Ni2AsSe2, isolated sheet, parallel-stacked bilayer, Se on top of As by DFT (LDA) -> N(E) within ~0.2 eV of EF 0.551 states/eV per atom
CoSe, sheet, two layers, parallel, Se over a hollow by optB86b-vdW -> N(E) within ~0.2 eV of EF 0.932 states/eV per atom
SnAsSe3, isolated sheet, 180°-twisted bilayer with Se directly above non-interfacial Se by r²SCAN+D3(BJ) -> N(E) within ~0.2 eV of EF 0.511 states/eV per atom, interlayer binding energy of the bilayer 0.331 J/m^2
SnZnS2, isolated sheet, parallel bilayer, S-on-S stacking by DFT-HSE06 -> N(E) within ~0.2 eV of EF 0.195 states/eV per atom
TaNbCSe2, isolated sheet, parallel-stacked bilayer, Se on top of Nb by r²SCAN+D3(BJ) (remark: doubtful) -> N(E) within ~0.2 eV of EF 0.226 states/eV per atom
Co2AsTe2, sheet, two layers, turned 180°, Te over Te by OFR2 -> N(E) within ~0.2 eV of EF 0.520 states/eV per atom
MnSeTe, sheet, two layers, turned 180°, Se over Se by mTASK -> N(E) within ~0.2 eV of EF 0.370 states/eV per atom, spin polarization ratio near the Fermi energy 75.87 %, maximum site-projected spin moment 4.006 μB
NiTe (nickel monotelluride), isolated sheet, 2L, θ = 0°, Te aligned over a deeper Te atom by rVV10 -> N(E) within ~0.2 eV of EF 0.860 states/eV per atom, interlayer binding energy of the bilayer 0.623 J/m^2
Ni3GaTe2, isolated sheet by r²SCAN+D3(BJ) -> N(E) within ~0.2 eV of EF 0.571 states/eV per atom
TaSe2, sheet by DFT (LDA) -> N(E) within ~0.2 eV of EF 0.611 states/eV per atom
InSb2Se, isolated sheet, parallel bilayer, Sb-on-Sb stacking by mBEEF -> N(E) within ~0.2 eV of EF 0.360 states/eV per atom
SnGeTe2, sheet, two layers, turned 180°, Sn over Ge by DFT-HSE06 -> N(E) within ~0.2 eV of EF 0.160 states/eV per atom
HfBiTe, isolated sheet, bilayer, one layer rotated by 180°, Te directly above Hf by SG4 -> N(E) within ~0.2 eV of EF 0.473 states/eV per atom
Ti2PSe2, isolated sheet, bilayer, one layer rotated by 180°, Se directly above P by rVV10 -> N(E) within ~0.2 eV of EF 0.427 states/eV per atom, interlayer binding energy of the bilayer 0.460 J/m^2
Ni2SnTe2, sheet, two layers, turned 180°, Te over Sn by TM -> N(E) within ~0.2 eV of EF 0.607 states/eV per atom
Mn2Ga2Se5, isolated sheet by PBEsol+SOC (remark: not the ground state) -> N(E) within ~0.2 eV of EF 0.238 states/eV per atom, maximum site-projected spin moment 4.184 μB, magnitude of the largest atomic orbital magnetic moment 0.018 μB